{"compound": "3C-carborundum", "space_group": "F-43m, cubic", "system": "vanadium incorporated on the silicon sublattice, net charge +1 per defect, number density 1 x 10^20/cm^3, scattering by free charge carriers excluded", "method": "r²SCAN + T-matrix and Boltzmann transport", "remark": "this method missed its lab check on dopants that give free carriers; may not be converged in the phonon mesh", "phonon thermal conductivity at 300 K with the defect's mass mismatch but unchanged force constants [W/m-K]": 347}